First-principles data

C11H11CuNO7 in P-1 / r2SCAN+rVV10 / bulk modulus K: 22 GPa
Bi3Y2La3 in No. 193 / r2SCAN+rVV10 / bulk modulus K: 54 GPa
ZnSrBaSe3 in No. 62 / r2SCAN+rVV10 / bulk modulus K: 46 GPa
NiZnHgF6 in No. 163 / r2SCAN+U / bulk modulus K: 90 GPa
Au4MnMg in No. 123 / r2SCAN meta-GGA / bulk modulus K: 118 GPa
Sr2GaTaO6 in Fm-3m / r2SCAN meta-GGA / bulk modulus K: 183 GPa
ordered Sr0.8Ca0.2FeO3 in No. 83 / r2SCAN+U / bulk modulus K: 166 GPa
Ca3Ba2Sb4 in No. 14 / r2SCAN+rVV10 / bulk modulus K: 36 GPa
Ga3V4Zr2N3 in No. 15 / r2SCAN meta-GGA / bulk modulus K: 151 GPa
CrYO4F in No. 12 / r2SCAN meta-GGA / bulk modulus K: 77 GPa
HgPr in No. 221 / r2SCAN meta-GGA / bulk modulus K: 61 GPa
Cu2Zn3As4O16 in No. 1 / r2SCAN meta-GGA / bulk modulus K: 50 GPa
Au2PdCa8 in No. 12 / r2SCAN meta-GGA / bulk modulus K: 28 GPa
AlZnHf in No. 194 / r2SCAN meta-GGA / bulk modulus K: 123 GPa
PtCaSi in No. 14 / r2SCAN meta-GGA / bulk modulus K: 65 GPa
AgRhBaGe in No. 129 / r2SCAN meta-GGA / bulk modulus K: 54 GPa